## tetragonal Cu2ZnGeTe4 [I-42m], Hf_Zn, sublattice concentration 1/4
r²SCAN results
energy of substitution: 0.38 eV

## LiSrP [Pnma]
mTASK results
hole effective mass m_h* harmonically averaged over directions: 0.539 m_0

## CsRbAg6Te2S2 [Cm]
PBEsol results
average volume per atom: 32.4 Å³/atom

## La2AgCu3 [Fmmm]
r²SCAN+rVV10 results
electronic DOS in a window of about ±0.4 eV centered on the Fermi energy: 0.643 states/eV per atom

## tetragonal Ba2SrAu [P4/mmm], Va_Au^0, 32-atom simulation cell
optB88-vdW results
electronic DOS in a window of about ±0.4 eV centered on the Fermi energy: 1.113 states/eV per atom

## tetragonal HfTi2V2N5 [I4/mmm], (110) surface, 8.5 Å thick film
r²SCAN+SOC results
remark: doubtful: it includes the strain energy of another functional's geometry
E_surf: 1.30 J m-2

## monoclinic ZrSnGeSiO8 [Pm]
rigid-ion Morse (force field) results
remark: doubtful: the cell and its end members may not have kept one structure
ΔE_mix vs. P2/m Sn2GeSiO8 and P2/m Zr2GeSiO8: 1.556 meV per atom

## orthorhombic ScInN2 [Pmma], (100) surface, 11.3 Å thick film
PBEsol results
E_surf: 2.14 J m-2

## La2Pt2Ge3 [P21/m], K substituting for La (9-fold site), 1 in 8
r²SCAN+SOC results
remark: doubtful: it includes the strain energy of another functional's geometry
energy of substitution: 2.51 eV

## tetragonal NbIr4Al5 [P4/mmm]
rev-vdW-DF2 results
electronic DOS in a window of about ±0.2 eV centered on the Fermi energy: 0.249 states/eV per atom

## Ga8BiSe7 [Aem2], far pair
r²SCAN+D3(BJ) results
remark: doubtful: the cell, or its vacuum, may be too small for this result
E_int of the pair (< 0 for attraction): -0.031 eV

## trigonal TiTaN [P3m1]
r²SCAN+D3(BJ)-ATM results
electronic DOS in a window of about ±0.4 eV centered on the Fermi energy: 0.271 states/eV per atom

## orthorhombic BaSrZn2O4 [Amm2]
rigid-ion Morse (force field) results
bulk elastic modulus: 91 GPa

## cubic Fe3Ge [Pm-3m], Li_Fe, sublattice concentration 1/24
PBEsol results
energy of substitution: 0.10 eV

## TiNb3CN3 [R3m], (11-20) surface, 4.6 Å film
HSE06 results
remark: doubtful: it includes the strain energy of another functional's geometry
E_surf: 2.82 J m-2

## silicon phosphide, Va_P^0 in a sheet, 64-atom simulation cell
r²SCAN results
electron work function: 5.42 eV